Calculated properties

* Al- and V-codoped o-ZrO₂ (Pca2₁), Al at 3.12% and V at 3.12% of the cation sublattice, 0 GPa, Zr₃₀AlVO₆₄ quasirandom supercell, single configuration: r2SCAN meta-GGA orientationally averaged static dielectric constant, clamped cell 29.5, clamped static relative permittivity along a (long axis) 23.2, ε_22^S (static) 32.2, static dielectric constant along the polar c axis at fixed strain 33.0
* Ruddlesden-Popper Ba4Zr3O10, (001) film at 0% biaxial strain, space group Cmce, the ideal Ruddlesden-Popper cell's axes a ≤ b, single domain at 0 K and fixed strain: DFT-LDA (remark: not checked against measurements; its symmetry isn't settled) mean static dielectric constant ε_0 42.0, static out-of-plane permittivity 28.2, ε_a(0) 49.0, b-axis static dielectric constant 49.0, total (ionic + electronic) dielectric constant in the c direction 28.2
* a (001) superlattice of perovskite BaTiO3 and BaSnO3, 3 and 1 cation planes in turn, stress-free, space group Amm2, pseudocubic axes a ≤ b, single domain at 0 K and fixed strain: DFT (PBEsol) (remark: the same calculation in r2SCAN+rVV10 missed its lab check; the cell is polar, so this may be a frozen ferroelectric's response) mean static dielectric constant ε_0 37.4, out-of-plane static relative permittivity 53.7, ε_a(0) 29.3, b-axis static dielectric constant 29.3, total (ionic + electronic) dielectric constant in the c direction 53.7
* Sc-doped tetragonal (P42/nmc) ZrO₂ with Sc on 12.5% of cation sites and compensating vacancies on 3.12% of O sites, coherent with the (001) plane of the polar phase at +2% biaxial strain, in its own most stable orientation, one SQS supercell (Zr₂₈Sc₄O₆₂): r2SCAN meta-GGA (remark: the same calculation in r2SCAN+rVV10 missed its lab check; the tetragonal cell is distorted, and is tetragonal only on average) orientationally averaged static dielectric constant, clamped cell 18.4, clamped static out-of-plane κ for a fourfold axis lying in the film plane 19.5, ε_min^S (static, smallest principal value) 15.1, intermediate principal static dielectric constant at constant strain 19.9, largest principal static ε_r at constant strain 20.2